Task: estimate the revPBE result for ordered Sn₀.₅Ge₀.₅ in No. 44 (+3.6% strain applied along the [010] axis).
Answer: DOS within ~0.2 eV of EF 0.112 states/eV per atom, strain energy per atom 8.630 meV per atom and uniaxial stress σ (positive in tension) 2.297 GPa

Q: What does r2SCAN give for BaSrZr2O6 in Amm2 (+1.2% uniaxial strain along [001])?
A: The me* is 0.53 m₀.